Calculated properties

Compound & Space group & Case & Theory & Remark & Principal value of A(⁶⁹Ga) closest to zero [MHz] & ⁶⁹Ga principal hyperfine coupling constant (second largest in magnitude) [MHz] & Largest-magnitude principal value of the ⁶⁹Ga hyperfine tensor [MHz] \\
\hline
wurtzite GaN & P6$_3$mc & complex of Ge replacing Ga and a vacant Ga site, charge +1, spin 3/2, about C1 symmetry, nucleus: Ga with 4 N at 1.92 to 1.97 Å, 4.77 Å from the atom with the most spin & HSE06 hybrid DFT & the ground state is unsure; the isotropic part lacks core polarization & -33.8 & -34.5 & -34.8 \\
ZnGaInO$_4$ & P2/m & complex of antisite Ga on the Zn sublattice and the O self-interstitial, Ga and Zn ordered in rows, charge 0, spin 1/2, about C1 symmetry, nucleus: Ga with 5 O at 1.81 to 2.18 Å, 1.81 Å from the atom with the most spin & HSE06 hybrid DFT & this charge is never the stable one; the isotropic part lacks core polarization & -69.0 & -71.1 & -73.3 \\